We ran PET-MAD-S 1.6 (machine-learned potential) on Al₄B₃Sb₃As₄ in R3m, rhombohedral and found that its G_VRH is 47.35 GPa, its VRH Young's modulus is 117.2 GPa, its C11 is 134.3 GPa, its C12 is 37.91 GPa, its C13 is 37.13 GPa and its C33 is 182.4 GPa.

When the cadmium mercury zinc selenide Cd₄HgZnSe₆ in P3m1, trigonal is calculated with Stillinger-Weber (force field), the G_VRH is 28.18 GPa, the VRH Young's modulus is 72.29 GPa, the C11 is 98.77 GPa, the C12 is 38.10 GPa, the C13 is 32.57 GPa and the C33 is 94.99 GPa.

We ran PBEsol on K₅AuO₂Se in P4/mmm, tetragonal and found that its G_VRH is 12.42 GPa, its VRH Young's modulus is 32.25 GPa, its C11 is 49.39 GPa, its C12 is 7.87 GPa and its C13 is 14.82 GPa.

When K2CdPb in Cmcm is calculated with optB88-vdW, the G_VRH is 9.16 GPa, the VRH Young's modulus is 23.02 GPa, the polycrystalline Poisson's ratio ν (Hill average) is 0.256, the polycrystalline P-wave velocity is 2.530 km/s, the transverse elastic wave velocity in the polycrystal is 1.448 km/s and the Debye temperature from elastic constants is 142.7 K.

When Ru₂Ni intermetallic in Pnma, orthorhombic is calculated with MACE-MPA-0 (machine-learned potential), the G_VRH is 129.2 GPa, the VRH Young's modulus is 333.2 GPa, the polycrystalline Poisson's ratio ν (Hill average) is 0.289, the polycrystalline P-wave velocity is 6.272 km/s, the transverse elastic wave velocity in the polycrystal is 3.416 km/s and the Debye temperature from elastic constants is 482.0 K.

We ran N12 on Nb6GaBi in Pm-3 (remark: doubtful: the cell is unstable against strain in DFT) and found that its G_VRH is 59.02 GPa, its VRH Young's modulus is 158.8 GPa, its C11 is 265.4 GPa, its C12 is 123.0 GPa, its C44 is 52.05 GPa and its polycrystalline Poisson's ratio ν (Hill average) is 0.345.

When Co₃Cu₄ intermetallic in R3m, rhombohedral is calculated with PET-OMat-S (machine-learned potential), the G_VRH is 65.93 GPa, the VRH Young's modulus is 174.2 GPa, the C11 is 285.4 GPa, the C12 is 123.6 GPa, the C13 is 89.88 GPa and the C33 is 285.5 GPa.

When HfNb3Co8Cu4 in Pm-3m is calculated with SevenNet-l3i5 (machine-learned potential), the G_VRH is 50.53 GPa, the VRH Young's modulus is 140.5 GPa, the C11 is 237.9 GPa, the C12 is 201.2 GPa, the C44 is 96.66 GPa and the polycrystalline Poisson's ratio ν (Hill average) is 0.390.

We ran PET-OMat-S (machine-learned potential) on Ta₃W₂CN₄ in P3m1, trigonal and found that its G_VRH is 202.6 GPa, its VRH Young's modulus is 508.1 GPa, its C11 is 629.5 GPa, its C12 is 198.8 GPa, its C13 is 186.0 GPa and its C33 is 702.4 GPa.

We ran PET-MAD-S 1.6 (machine-learned potential) on ScHfPb intermetallic in P4/nmm, tetragonal and found that its G_VRH is 35.11 GPa, its VRH Young's modulus is 90.81 GPa, its C11 is 112.9 GPa, its C12 is 69.82 GPa, its C13 is 34.61 GPa and its C33 is 155.0 GPa.

We ran LDA on the zirconium selenide ZrSe₂ in R-3m, rhombohedral and found that its G_VRH is 16.72 GPa, its VRH Young's modulus is 43.58 GPa, its C11 is 115.3 GPa, its C12 is 25.34 GPa and its C13 is 13.94 GPa.

When PbZnSe2 in Pmmn is calculated with LDA, the G_VRH is 18.03 GPa, the VRH Young's modulus is 47.69 GPa and the polycrystalline Poisson's ratio ν (Hill average) is 0.323.

We ran r2SCAN on SrPb₃Po₄ in Pm-3m, cubic and found that its G_VRH is 22.23 GPa, its VRH Young's modulus is 55.56 GPa, its C11 is 99.89 GPa, its C12 is 5.56 GPa and its C44 is 12.72 GPa.

We ran PET-OMat-S (machine-learned potential) on the scandium hafnium nitride ScHf₅N₄ in C2/m, monoclinic and found that its G_VRH is 88.19 GPa, its VRH Young's modulus is 228.3 GPa, its polycrystalline Poisson's ratio ν (Hill average) is 0.294, its polycrystalline P-wave velocity is 5.063 km/s, its transverse elastic wave velocity in the polycrystal is 2.733 km/s and its Debye temperature from elastic constants is 377.1 K.

We ran PET-OMat-S (machine-learned potential) on MgSnBi₂ intermetallic in P4/mmm, tetragonal and found that its G_VRH is 9.89 GPa, its VRH Young's modulus is 27.64 GPa, its C11 is 48.86 GPa, its C12 is 40.31 GPa, its C13 is 39.39 GPa and its C33 is 77.21 GPa.

We ran MACE-MPA-0 (machine-learned potential) on Cd₃SSeTe in Imm2, orthorhombic and found that its G_VRH is 13.75 GPa, its VRH Young's modulus is 37.08 GPa, its polycrystalline Poisson's ratio ν (Hill average) is 0.348, its polycrystalline P-wave velocity is 3.380 km/s, its transverse elastic wave velocity in the polycrystal is 1.630 km/s and its Debye temperature from elastic constants is 174.0 K.